An Au substitutional on Pd (site 2 of 3) in YSc$_4$Pd$_5$ in P4/mmm (1 in 20) was studied in r²SCAN+SOC (remark: doubtful: it includes the strain energy of another functional's geometry), where its substitutional energy equals -0.05 eV. YNi$_4$ZnSn$_2$(11$\bar{2}$0) in R$\bar{3}$m (4.2 Å film) was studied in GGA-PBEsol, where its surface energy γ equals 1.41 J/m². Zr substituting for Rh in Rh in Fm-3m (1 in 27) was studied in HSE (remark: doubtful: it includes the strain energy of another functional's geometry), where its substitutional energy equals -3.01 eV. La$_4$RhIn(001) in C2/c (5.6 Å film) was studied in HSE, where its DOS near E$_F$ (about ±0.2 eV) equals 0.849 states/eV per atom. Within GGA-PBEsol, In substituting for Sn in AgCuZnSnTe4 in I-4 (1 in 4) is found to have a calculated occupied-unoccupied gap of 0.000 eV. Within optB86b-vdW, RuPdAs in F-43m is found to have a volume of 16.0 Å3/atom. Within LDA, Ba$_2$CaScTi$_2$O$_9$ in P$\bar{3}$m1 is found to have a formation energy of -3.43 eV/atom. Within GGA-PBEsol, GeSi$_3$C in R3m (remark: doubtful: it relaxed to a cell whose proportions differ from the given one's by over 8%) is found to have a DOS near E$_F$ (about ±0.4 eV) of 0.149 states/eV per atom.